Q: What does r²SCAN+rVV10, from the Fermi surface give for Bi3PS2 in C2/c?
A: The mean plasma frequency is 4.99 eV.

Q: What does r²SCAN+rVV10, from the Fermi surface give for NaSn2P2 in R-3m?
A: The mean plasma frequency is 2.63 eV.

Q: What does r²SCAN, from the Fermi surface give for tetragonal MgNi$_4$Al$_8$ in I4/mmm?
A: The mean plasma frequency is 4.57 eV.

Q: What does r²SCAN, from the Fermi surface give for Ni3In4 in C2/m?
A: The mean plasma frequency is 5.41 eV.

Task: estimate the r²SCAN, from the Fermi surface result for Nb2B in I4/mcm.
Answer: mean plasma frequency 4.52 eV

Q: What does r²SCAN, from the Fermi surface give for rhombohedral Pd$_3$S$_2$ in R32?
A: The mean plasma frequency is 3.20 eV.

Task: estimate the r²SCAN, from the Fermi surface result for rhombohedral Na$_5$Ca$_2$ in R-3m.
Answer: mean plasma frequency 4.38 eV

Task: estimate the r²SCAN, from the Fermi surface result for cubic tantalum(II) oxide (TaO) in Pm-3m.
Answer: mean plasma frequency 5.32 eV

Task: estimate the r²SCAN+rVV10, from the Fermi surface result for TiS in P-6m2.
Answer: mean plasma frequency 1.32 eV

Q: What does r²SCAN, from the Fermi surface give for hexagonal CrRu$_3$ in P6$_3$/mmc?
A: The mean plasma frequency is 5.02 eV.

Q: What does r²SCAN, from the Fermi surface give for Cu3Sb in Fm-3m?
A: The mean plasma frequency is 4.79 eV.

Task: estimate the r²SCAN, from the Fermi surface result for monoclinic Mg$_6$TlIn$_3$ in P2$_1$/m.
Answer: mean plasma frequency 6.42 eV